{"formula": "Al5NAs2P2", "sg": "R3m", "xc": "hybrid DFT (HSE06)", "theoretical bandgap energy [eV]": 0.67}
{"formula": "CoAg2Al2", "sg": "R3m", "case": "ferromagnetic configuration", "xc": "r²SCAN-L", "net magnetic moment μ [μB/atom]": 0.27}
{"formula": "ScPdGa", "sg": "P6_3/mmc", "xc": "DFT-PBEsol", "K_0 [GPa]": 119}
{"formula": "Pb4SSe2Te", "sg": "P2/m", "xc": "hybrid DFT (HSE06)", "theoretical bandgap energy [eV]": 0.59}
{"formula": "KSnBi", "sg": "P63mc", "xc": "DFT-PBEsol", "elastic constant C44 [GPa]": 12.48, "Poisson's ratio (Hill)": 0.260, "v_L (polycrystal) [km s⁻¹]": 2.635, "transverse sound velocity v_t of the polycrystalline aggregate [km s⁻¹]": 1.501, "θ_D^el [K]": 148.0}
{"formula": "C6H14Cl2N2O2Zn", "sg": "P-1", "xc": "HSE06+D3(BJ)", "theoretical bandgap energy [eV]": 5.73}
{"formula": "SnGeSi4N8", "sg": "Pm", "xc": "WC", "remark": "doubtful: it includes the strain energy of another functional's geometry", "formation energy [eV/atom]": -0.80}
{"formula": "Mo2IrO6", "sg": "P-3m1", "case": "at 5 GPa", "xc": "DFT (LDA)", "remark": "not the ground state", "theoretical bandgap energy [eV]": 0.00}
{"formula": "MoCu3", "sg": "Fm-3m", "xc": "TM", "near-Fermi-level density of states (DOS, window half-width ≈ 0.2 eV) [states/eV per atom]": 0.738, "mean magnitude of the group velocity on the Fermi surface [10⁵ m/s]": 2.677}
{"formula": "Ti2FeNi9", "sg": "P4/mmm", "xc": "optPBE-vdW", "net magnetic moment μ [μB/atom]": 0.39}
{"formula": "Au5Zn3", "sg": "P4/mmm", "case": "at 10 GPa", "xc": "HISS", "V/N [Å³ per atom]": 15.2}
{"formula": "Ru7Ir", "sg": "I4/mmm", "case": "on the lattice of Fe7Ir", "xc": "DFT (r2SCAN)", "near-Fermi-level density of states (DOS, window half-width ≈ 0.2 eV) [states/eV per atom]": 1.268}